First-principles data

Calculations on As substituting for Si adjacent to P substituting for C in 4H-silicon carbide (hk configuration, C(h) and Si(k) sites, total magnetic moment 1 μ_B for q = +1 and 0 μ_B for q = 0) with HSE06 + one-dimensional multiphonon theory (remark: one charge is never the lowest (negative U); the same atoms are lower as another defect; from an extrapolated curve; near or past the s-wave limit, so it only shows fast capture; such values missed their lab check badly, and real capture can be far faster) yield a direct multiphonon capture cross-section at 300 K (electron capture at charge +1) of 2.5e-13 cm², a direct multiphonon capture cross-section at 150 K (electron capture at charge +1) of 4.8e-13 cm², a direct multiphonon capture cross-section at 450 K (electron capture at charge +1) of 1.6e-13 cm², a direct multiphonon capture coefficient at 300 K (electron capture at charge +1) of 4.9e-06 cm³/s and an activation energy of the capture cross-section near 300 K (electron capture at charge +1) of -0.03 eV.